Calculated properties

DFT-PBE predicts that CdPbSeTe (Pmm2) has a crystal density of 5.679 g/cm^3, a mean NN distance of 2.828 Å, an a of 4.571 Å, a lattice parameter b of 4.917 Å, a cell length c of 6.846 Å and a mean Pb-site bond distance (CN = 4) of 3.063 Å.